First-principles data

1. AlZn3 (I4/mmm): HISS lowest optical phonon at the zone centre (negative if imaginary) 107.2 cm⁻¹
2. 2H delafossite CuO2Y, under 2.5 GPa: DFT-PBEsol volume 15 Å³/atom
3. AuPdTi2 (Fm-3m), cell parameters taken from Sc2PdAu: PBEsol+SOC net magnetic moment 0.4 μB/atom
4. AuHgPd2Sc2 (Amm2): DFT-r2SCAN formation energy -0.8 eV/atom
5. Ga2BP3 (Cmc21): PBEsol+D3 hole mass (harmonic mean over directions) 0.291 m_e, energy of mixing from GaP and BP in the P63mc structure 73.58 meV/atom
6. GaNa3O8P2 (C2/m): DFT-HSE06 calculated smallest direct gap 6.442 eV
7. Ga2S2Se (Cc), -3% equibiaxial strain in (001): DFT-HSE06 volume 22 Å³/atom
8. Pb2SSe2Sn (Imm2): rev-vdW-DF2 volume 29 Å³/atom